{"compound": "C4N5Se3", "space_group": "P-1", "system": "on the lattice of C4N5S3", "method": "r²SCAN+D3(BJ)", "average nearest-neighbor distance ⟨d_NN⟩ [angstrom]": 1.474, "⟨d_NN⟩ (Se site, 2-fold coordination) [angstrom]": 1.813}
{"compound": "FeGa", "space_group": "Pm-3m", "system": "on the lattice of AgGa", "method": "r²SCAN", "average nearest-neighbor distance ⟨d_NN⟩ [angstrom]": 2.824, "⟨d_NN⟩ (Fe site, 8-fold coordination) [angstrom]": 2.824}
{"compound": "Zn₂Al₃", "space_group": "P3̄m1", "system": "on the lattice of Au2Al3", "method": "r²SCAN", "average nearest-neighbor distance ⟨d_NN⟩ [angstrom]": 2.609, "⟨d_NN⟩ (Zn site, 8-fold coordination) [angstrom]": 2.683}
{"compound": "LaTiO₃", "space_group": "P3m1", "system": "on the lattice of LaScO3", "method": "r²SCAN", "average nearest-neighbor distance ⟨d_NN⟩ [angstrom]": 2.185, "⟨d_NN⟩ (Ti site, 4-fold coordination) [angstrom]": 2.098}
{"compound": "RbLi3Ga4H4", "space_group": "Pm", "method": "r²SCAN", "remark": "doubtful", "average nearest-neighbor distance ⟨d_NN⟩ [angstrom]": 1.894}
{"compound": "L12 VPd₃", "system": "spins up-up-down-down", "method": "GGA-PBEsol", "average nearest-neighbor distance ⟨d_NN⟩ [angstrom]": 2.713}
{"compound": "Cs2ZnClI3", "space_group": "Immm", "system": "on the lattice of Cs2CdClI3", "method": "HSE06", "average nearest-neighbor distance ⟨d_NN⟩ [angstrom]": 3.057, "⟨d_NN⟩ (Zn site, 6-fold coordination) [angstrom]": 2.821}
{"compound": "Ti₃TeSe", "space_group": "Cmcm", "system": "on the lattice of V3TeSe", "method": "r²SCAN+D3(BJ)", "average nearest-neighbor distance ⟨d_NN⟩ [angstrom]": 2.567, "mean radius of the first coordination shell around the titanium site [angstrom]": 2.815}